Crystal; System; Functional; Remark; Magnitude of the difference between its faces' vacuum levels [eV]
t-ZrO2 (100) slab in vacuum (P42/nmc, 8 cation layers); indexing cell 3.6 Å × 3.6 Å × 5.2 Å, NH3 uptake of 1 per 37 Å² per side; r²SCAN+rVV10; "not checked against measurements; it may have no barrier to the lower form; sensitive to the arrangement of H; only metastable"; 0.94
vacuum-separated HfO2 (100) slab containing 6 cation planes and constructed from the antipolar orthorhombic structure (space group Pbca); indexing cell 10.0 Å × 5.2 Å × 5.0 Å, H2O uptake of 3 per 26 Å² per side; r²SCAN on r²SCAN+rVV10 geometries; "not checked against measurements; some molecules are loosely bound and turn easily; sensitive to the arrangement of H"; 0.00
freestanding Hf0.5Zr0.5O2 membrane with (001) faces and 6 cation layers, derived from the monoclinic P21/c polymorph; alternating planes of hafnium and zirconium, uptake of 2 HCl per 27 Å² cell on each face; LDA on r²SCAN+rVV10 geometries; "not checked against measurements; sensitive to the arrangement of H"; 0.15
self-supporting (100)-cut sheet of tetragonal anatase (I41/amd) TiO2 made up of 8 layers of cations; 2×1 supercell, 4 HCl adsorbed on each surface per 72 Å² cell; r²SCAN on r²SCAN+rVV10 geometries; "not checked against measurements; sensitive to the arrangement of H"; 0.01